Simulation summary

Formula & Space group & System & Method & Remark & Result \\
\hline
In2Ga2PAs3 & R3m & - & LDA & - & atomic volume 24.1 Å^3/atom \\
silicon dioxide & Ima2, orthorhombic & neutral $\mathrm{V_{O}}$ (site 2 of 3), 36-atom cell, O-rich growth conditions & PBEsol & - & E$_{form}$ 5.50 eV \\
HfLaNaO$_6$Zr & Cm, monoclinic & - & r2SCAN & doubtful & directionally averaged hole effective mass (harmonic mean) 1.940 m0 \\
BiFeO$_6$RuSb & R3, rhombohedral & - & PBEsol & - & net spin moment 0.37 μ_B/atom \\